Computed values

scalar-relativistic r²SCAN gives a neutral Lu atom interacting with a neutral Pt atom in vacuum (unrestricted formalism, lowest electronic state obtained) (remark: spin-contaminated, so the true ground state's may differ) a 2M_S at R = 0.6 Å of 1. r²SCAN+rVV10 predicts that the reaction RuCp2 → Ru(C5H5)* + C5H5* (RuCp2 = bis(cyclopentadienyl)ruthenium) on wurtzite CoO(0001) with 5.7 bridging OH per nm² (a model of cobalt's native oxide) (1.40 nm² cell) (remark: this method missed its lab check on barriers; a lower path may exist; the saddle covers only part of the step) has a transition-state energy relative to the adsorbed state of 2.26 eV and an apparent activation energy relative to the separated reactants of 1.49 eV.